Experimentally, Al4C3 (R-3m) has a density of 2.95 g/cm³ (hexagonal, 298 K). rhombohedral aluminium carbide was studied in hybrid DFT (HSE06), where its calculated least direct gap equals 2.90 eV, its density equals 2.99 g/cm³ and its energy above competing phases equals -177 meV/atom.